Simulation summary

As4S3 in P2_13; CCSD(T) on pairs of molecules (with Hartree-Fock, MP2 and D4 for the rest); coupled-cluster CCSD(T) lattice energy E_latt: 101.9 kJ mol⁻¹